First-principles data

At the HISS level, O vacancy in the vicinity of the a-InGaZnO4/a-Al2O3 interface (site in the amorphous InGaZnO4 film, 1.5 Å off interface 1, bonds to 1 gallium and 2 indium) (remark: one site in one model; shallow levels aren't counted; a nearby site is lower; a lower state of another sort isn't counted; the carrier is trapped on other atoms nearby; a lower structure may be missing) shows a lowest-formation-energy charge state with the Fermi level at the valence band edge of amorphous InGaZnO4 of 2 e and a stable charge state at the CBM of amorphous InGaZnO4 of 0.00 e.